Computed values

With GGA-PBEsol, we obtain for SnSiO4 in P-6m2 a calculated min. direct gap of 2.777 eV.
With HSE, we obtain for tetragonal HfO8TiZr2 in P-42m (+1.5% strain applied along the [001] axis) a calculated min. direct gap of 5.084 eV.
With HSE06@PBE, we obtain for lithium formate monohydrate (LiCH3O3) (at p = 2 GPa) a calculated min. direct gap of 7.258 eV.
With GGA-PBE, we obtain for LiAgGa2S4 in I-42m (+2.4% biaxial strain in the (001) plane, other dimensions held) a calculated min. direct gap of 1.333 eV.